| Compound | Space group | Method | Nearest neighbours (Ni–Ge) [Å] | Nearest neighbours (Ni–Ni) [Å] | Nearest neighbours (W–Ni) [Å] |
|---|---|---|---|---|---|
| WNi₉Ge₂ | No. 123 | r2SCAN | 2.47 | 2.51 | 2.52 |